Calculated properties

According to r2SCAN+U+rVV10, monoclinic Hg2MoO4 (P2/c, #13) has a calculated band gap of 2.23 eV.
At the DFT (r2SCAN) level, Li2ZrF6 (C2/c) shows an E_form of -3.65 eV per atom.
According to r2SCAN+rVV10, RhVO4 (Cc) (no spin) has a mean atomic volume of 10.2 Å³/atom.
According to DFT (r2SCAN), tetragonal SrCN2 (I4/mcm, #140) has a total magnetic moment per atom of 0.00 μB per atom.